near-interfacial V_Si center in a SiO2-on-Si(111) stack, site with 4 bonded Si neighbours, 3.8 Å into Si from interface 2; hybrid DFT (HSE06) (remark: one site in one model; a metastable level; the defect moves or rebonds away from this site; a nearby site is lower; a lower state of another sort isn't counted; this method missed its lab check; includes rebonding); vertical CTL (+2 → +1) referenced to the Si VBM 0.24 eV; offset ΔQ of the potential energy minima in the configuration coordinate diagram, +2/+1 11.1 amu^½ Å
intermediate complex in the ligand exchange BBr3 + TiCl4 → BBr2Cl + TiBrCl3 in the gas phase, singlet state, old and new bonds both present; ωB97X-D3(BJ); B–Br separation for the bond that undergoes scission in the reaction 2.04 Å; Mayer bond order of the B–Br bond broken in the reaction 0.96; Ti–Cl separation for the bond that undergoes scission in the reaction 2.61 Å; Mayer bond order of the Ti–Cl bond broken in the reaction 0.44; B-Cl bond distance (bond that forms during the reaction) 1.86 Å; Mayer bond order of the B–Cl bond formed in the reaction 1.01
4H-SiC, vanadium at the Si position complexed with Mg at the Si position, 4H polytype, charge 0, Cs symmetry, local vibrational mode: the 2nd highest of 3, mostly of atoms other than the defect's Mg, in a phonon gap; PBEsol at r2SCAN's lattice (remark: its lab check passed, but had no case like this); ω_harm (96-site cell, 1 k-point) 696 cm⁻¹
the reaction Rh(acac)(cod)* → Rh(cyclo[CH2CH2CHCHCH2CHCHCH])(acac)* + H* on Rh(211) precovered with 4.5 Si per nm², 1.78 nm² cell, acac: acetylacetonate, cod: 1,5-cyclooctadiene; optB88-vdW//rev-vdW-DF2 (remark: the same calculation in rev-vdW-DF2 missed its lab check on clean surfaces' barriers); transition-state energy relative to the adsorbed reactant 1.09 eV; ETS relative to the gas-phase reactant -2.11 eV
α-Ga2O3 (R-3c) doped with Sn on 6.25% of the Ga sites (2.6×10²¹ cm⁻³), neutral dopants on a regular lattice, r2SCAN cell of the dopant-free crystal, SOC off; HSE06 on r2SCAN geometries (remark: not checked against measurements); ΔEV on doping (host-core aligned) -0.106 eV; valence-band-edge spectral weight after doping 98 %; Sn contribution to the valence band maximum 0.3 %; change in CBM energy due to doping, with the host atom cores as reference -0.461 eV; fraction of spectral weight preserved at the conduction band edge 97 %; fraction of the conduction band edge state on tin 8.7 %
one Br atom on free-standing graphene with a single C vacancy; r2SCAN+rVV10 (remark: r2SCAN+rVV10 missed the one such barrier measured); saddle-point energy for passage through the sheet, relative to the pristine-sheet adatom 3.81 eV
wurtzite AlN in P63mc, Ti at the Al position complexed with S at the N position, charge 0, spin 1, about C3v symmetry, nucleus: Al with 4 N at 1.89 to 1.93 Å, 4.35 Å from the atom with the most spin; hybrid DFT (HSE06) (remark: the isotropic part lacks core polarization); aluminum-27 A-tensor principal value closest to zero -2.20 MHz; intermediate-magnitude principal value of the ²⁷Al hyperfine tensor -2.20 MHz; largest-magnitude principal component of A(²⁷Al) -2.31 MHz
dissociation step *Co(CH2CHCH2)(CO)3 → *Co(CO)3 + *CH2CHCH2 on the (0001) facet of Co; harmonic transition-state theory on RPBE//rev-vdW-DF2 (remark: it probably has a faster way to split); log10 of the probability of reaction per surface impingement from the gas at 300 °C -4.6
amorphous In-Zn oxide (In:Zn = 1:2), O atom (bonded to 1 In and 3 Zn; 3.42 Å from the defect) at an O vacancy holding one H (charge +1; as H on metal; the missing O was bonded to 2 In and 2 Zn; nearest metals Zn at 1.9 Å, In at 2.3 Å, Zn at 2.6 Å, In at 2.7 Å and Zn at 3.1 Å); DFT (r2SCAN) (remark: such values missed their lab check; a learned potential made the glass); nuclear quadrupole coupling constant C_Q of ¹⁷O -1.09 MHz; EFG asymmetry parameter η 0.67
W in Im-3m, free-standing 1.12 nm thick (110) film, 5 atomic layers, with 7 H atoms/nm² adsorbed in an ordered layer on the top face, 300 K, current along [1-1-1]; DFT (r2SCAN) (remark: not checked against measurements); conductance per unit width in the ballistic limit (Fermi energy shifted by -0.2 eV) 12.6 G₀/nm; conductance per unit width in the ballistic limit (Fermi energy shifted by -0.1 eV) 14.0 G₀/nm; conductance per unit width in the ballistic limit (Fermi energy shifted by +0.1 eV) 15.1 G₀/nm; conductance per unit width in the ballistic limit (Fermi energy shifted by +0.2 eV) 15.9 G₀/nm
monoclinic HfO2 in P21/c, F on O's site next to La on Hf's site, charge +1, spin 1/2, on the O site with 3 Hf at a mean 2.08 Å, about C1 symmetry, nucleus: Hf with 7 O at 2.02 to 2.28 Å, 3.92 Å from the atom with the most spin; hybrid DFT (HSE06) (remark: the isotropic part lacks core polarization); ¹⁷⁷Hf isotropic hyperfine parameter a_iso 4.01 MHz; ¹⁷⁷Hf anisotropic hyperfine parameter b (A∥ = a + 2b) 3.29 MHz
α-GaN, Fe at the Ga position complexed with Ca at the Ga position, charge 0, spin 2, about Cs symmetry, nucleus: Ga with 4 N at 1.93 to 1.98 Å, 3.13 Å from the atom with the most spin, mean of 2 alike; hybrid DFT (HSE06) (remark: the isotropic part lacks core polarization); ⁶⁹Ga A-tensor eigenvalue of least magnitude 9.47 MHz; intermediate-magnitude principal value of the ⁶⁹Ga hyperfine tensor 10.0 MHz; gallium-69 hyperfine parameter along the principal axis of strongest coupling 11.9 MHz
2H-MoTe2:Zr (P63/mmc, [Zr] = 5.4×10²⁰ cm⁻³, 4.17% of Mo sites), bulk layered crystal, periodic neutral dopants, undoped r2SCAN+rVV10 lattice, site symmetry mm2, no SOC; LAK on r2SCAN+rVV10 geometries (remark: not checked against measurements; another form is close in energy, and other methods may prefer it); change in CBM energy due to doping, with the host atom cores as reference 0.029 eV; fraction of spectral weight preserved at the conduction band edge 92 %; fraction of the conduction band edge state on zirconium 0.7 %; energy of the minority-spin conduction band edge relative to the majority-spin edge 0.068 eV
activated complex for nitrogen diffusion into the (0001) face of Ti5Si3 terminated by silicon and titanium, nitrogen coverage 2.1 nm⁻², connecting the most favorable sites at most 2.15 Å and 2.15–4.3 Å beneath the surface; rev-vdW-DF2; maximum host-atom displacement Δr_max 0.60 Å; host strain energy E_strain 1.04 eV
Mo in Im-3m, interstitial O paired with W substituting for Mo, cell with 108 lattice sites, defect–defect distance 3.79 Å, 1 bridging host atom, O 4-fold coordinated to Mo; PBEsol on rescaled r2SCAN geometries (remark: not checked against measurements); E_bind (> 0 attractive, < 0 repulsive) -0.010 eV
the aqueous cleavage of the Si-O bond of Si(CH3)2(OH)-OSi(OH)3 (a cluster model of a low-k organosilicate) by HF2⁻ with NH4⁺, 3 further explicit waters, etchant at 1 mol/L, its parts already together, associative path; ωB97M-V/SMD//B3LYP-D4 (remark: this method missed its lab check); reactant-complex free energy at 25 °C, referenced to the free reactants 7.0 kJ mol⁻¹; free energy of the Si–F bond-forming transition state TS1 relative to the isolated reactants at 25 °C 67.7 kJ mol⁻¹; Gibbs free energy of the intermediate (adduct) relative to the separated reactants at 25 °C 58.0 kJ mol⁻¹; Gibbs free energy of TS2 (Si–O bond cleavage with H transfer) relative to the separated reactants at 25 °C 68.5 kJ mol⁻¹; product-complex free energy at 25 °C, referenced to the free reactants 15.4 kJ mol⁻¹
NbC in Fm-3m, diffusion of interstitial Cd; DFT (r2SCAN); QB(Cd, TS) from Bader charge analysis 0.43 e; transition-state cadmium magnetic moment 0 μB; transition-state relaxation volume 28.0 Å3; closest Cd-C contact in the saddle-point configuration 1.98 Å; closest Cd-Nb contact in the saddle-point configuration 2.33 Å
normal-density amorphous SiO2 generated by bond switching, reaction Si-O + H2 → Si-H + H-O of one molecule with one Si-O bond, attack at the Si of one SiO4 unit, 1.62 Å bond taken as typical, leaving O shared by 2 Si with a bridging angle of 127°; r2SCAN on r2SCAN+rVV10 geometries (remark: not checked against measurements; the glass is a bond-switching model); ΔE(free molecule + empty glass → pre-reaction complex) 0.08 eV
HfSiO4 in I41/amd, Al on Si's site next to Si on Hf's site, charge 0, spin 1/2, about C1 symmetry, nucleus: O with 1 Si at 1.63 Å and 2 Hf at 2.13 to 2.24 Å, 4.92 Å from the atom with the most spin; PBEsol on HSE06 geometries (remark: a lower, rearranged state exists); isotropic hyperfine interaction with the oxygen-17 nucleus -3.25 MHz; anisotropic ¹⁷O hyperfine coupling constant b (A∥ = a + 2b) -4.58 MHz; spin density integrated over the atom's Voronoi cell 0.028 electrons
dimerized Si0.5Ge0.5(100) (2×1) with one Cl adsorbed on every dimer atom, one impact of a neutral 25 eV Ne atom, vertical incidence, aimed 0.1 Å from the highest Si, line passing 0.64 Å from an Cl at z = +1.9 Å and 0.10 Å from an Si at z = 0 (z up from the top), slab 0 K, depth below the host's top atom, negative above; r2SCAN molecular dynamics (remark: one trajectory, not a mean); projectile depth position (t = 0.8 fs) -5.06 Å; projectile depth position (t = 5 fs) -4.41 Å; projectile depth position (t = 9.3 fs) -3.76 Å; projectile depth position (t = 14 fs) -3.13 Å; projectile depth position (t = 16.5 fs) -2.90 Å; projectile depth position (t = 22.2 fs) -2.66 Å
CH2CHCH2* + O* → CH2CHCH* + OH* on Ir(100); RPBE//rev-vdW-DF2; transition-state energy relative to the separately adsorbed reactants 0.98 eV
the reaction SiI2N(C(CH3)(NCH3))(CH3)* → Me-amd* + SiI2* on Co/Si-terminated CoSi2(110), Me-amd: N,N'-dimethylacetamidinate; optB88-vdW//rev-vdW-DF2 (remark: the same calculation in rev-vdW-DF2 missed its lab check); transition-state energy relative to the adsorbed reactant 0.50 eV
RuAl/Hf0.5Zr0.5O2/RuAl capacitor (polar Pca2_1 (001) film, (110) electrodes, short-circuited), 8 cation planes thick, ordered alloy, CsCl-type RuAl strained to fit the film, abrupt single-domain model, polarization counted from cubic fluorite, with 1 O added for each outermost cation at its top interface, polarized away from the top interface; r2SCAN+rVV10 (remark: the same calculation in HSE06 missed its lab check; an electrode reconstructed); n-type Schottky barrier with polarisation pointing away from the interface 1.69 eV; electron injection barrier at the electrode to which the polarization points 1.75 eV; hole injection barrier at the electrode from which the polarization points away 2.93 eV; EF − EV at the interface that the polarisation points towards 2.87 eV
MoC in P-6m2, cleavage on the (0001) plane, WC-type structure, cut between atomic planes 1.41 Å apart, with Mo outermost on one side and C on the other; DFT (r2SCAN) (remark: not checked against measurements); work of cleavage into two relaxed (1×1) surfaces 9.38 J m-2; unrelaxed cleavage energy (total for both faces) 11.64 J m-2; critical cleavage stress σc for rigid separation 88.2 GPa; displacement jump at peak traction 0.56 Å; unrelaxed work of separation per bond broken 1.78 eV
gaseous YCp2Br, name: bromobis(cyclopentadienyl)yttrium; binary-encounter-Bethe (BEB) theory on G0W0 levels//ωB97X-D3(BJ) (remark: not checked against measurements); total electron ionization cross section at 70 eV 33.1 Å²; total electron ionization cross section at 100 eV 31.6 Å²; total electron ionization cross section at 200 eV 24.5 Å²; total electron ionization cross section at 500 eV 14.1 Å²; total electron ionization cross section at 1000 eV 8.50 Å²
ordered Hf0.5Zr0.5O2 in Pc, C at the O position complexed with C at the O position, polar orthorhombic phase, Hf and Zr in alternate (001) planes, charge -1, spin 1/2, on the O site with 2 Hf and 2 Zr at a mean 2.19 Å and the O site with 2 Hf and 2 Zr at a mean 2.19 Å, about C1 symmetry, nucleus: C with 1 C at 1.46 Å, 2 Zr at 2.19 to 2.21 Å and 2 Hf at 2.33 to 2.56 Å, part of the defect and with the most spin; DD-PBE0 on HSE06 geometries (remark: this charge is never the stable one); ¹³C isotropic hyperfine parameter a_iso 24.6 MHz; b(¹³C) (where A∥ = a + 2b) 35.8 MHz; spin density integrated over the atom's Voronoi cell 0.395 electrons
clean Ge(111)-(2×2) adatom reconstruction, neutral Sn atom on Ge's site, lateral cell area of 1.66 nm²; HSE06-D3(BJ)//r2SCAN+rVV10 (remark: r2SCAN+rVV10 missed its lab check); ΔE_seg(6→adatom), negative = favourable -0.57 eV; segregation energy L6 → L1 (under adatom), negative = favourable -0.32 eV; layer-6-to-top-layer threefold-site segregation energy, negative if favourable -0.23 eV; ΔE_seg from layer 6 to layer 2, negative when the atom prefers layer 2 -0.27 eV; segregation energy from the 6th to the 3rd atomic layer, negative if favorable -0.13 eV
Al3O3N with an amorphous structure, reaction Al-O + NH3 → Al-NH2 + H-O of one molecule with one Al-O bond, one representative 1.86 Å bond, attacked Al coordinated by 5 O and 1 N, leaving O by 3 Al at 129° and 140° to that bond; PBE0-D3(BJ) on r2SCAN+rVV10 geometries (remark: barely checked against measurements; a learned potential made the glass; other bonds change too; probably about 0.2 eV too low, to judge by coupled cluster on molecules; the search is unsure in glasses with a metal); ETS − E(lowest state of the molecule beside the bond) 1.10 eV
a-In-Ga-O (cation ratio In:Ga = 3:1), O atom (bonded to 3 In; 3.09 Å from the defect) at an O vacancy holding two H (charge +2; as one H on metal and a hydroxyl; the missing O was bonded to 4 In; nearest metals In at 2.2 Å, In at 2.2 Å, In at 2.2 Å, In at 2.7 Å and In at 3.8 Å); HSE06 on r2SCAN geometries (remark: such values missed their lab check; a learned potential made the glass); nuclear quadrupole coupling constant C_Q of ¹⁷O 4.50 MHz
bixbyite In2O3 in Ia-3, Ge on In's site next to Zn on In's site, charge +1, spin 1/2, on the In site with 6 O at a mean 2.18 Å and the In site with 6 O at a mean 2.19 Å, about C1 symmetry, nucleus: In with 6 O at 2.14 to 2.26 Å, 4.71 Å from the atom with the most spin; DD-PBE0 on HSE06 geometries (remark: a lower, rearranged state exists); e²Qq/h of ¹¹⁵In 94.0 MHz; spin density integrated over the atom's Voronoi cell -0.001 electrons
fluorinated bixbyite Y2O3(111), with 9.3 F per nm², etch step *YF2 + HF(g) → *YF2-F + H (on 1 O) (HF splitting its H-F bond), at a site with one Y that starts bonded to O at 2.20, O at 2.22, O at 2.28, O at 2.33, F at 2.29 and F at 2.38 Å, 1.94 nm² cell; r2SCAN+rVV10 (remark: one edge is a state of the slab's back; the surface has many forms, and lower ones may exist); pre-reaction highest occupied energy level of the slab with respect to vacuum -5.62 eV; slab conduction band minimum (CBM) including surface states, relative to vacuum, before reaction -2.05 eV
Pt on Ta's site in amorphous TaC, mean over sites; PBEsol on r2SCAN geometries (remark: not checked against measurements; a learned potential made the glass); substitutional defect formation energy (bulk Pt and bulk Ta reservoirs) 2.16 eV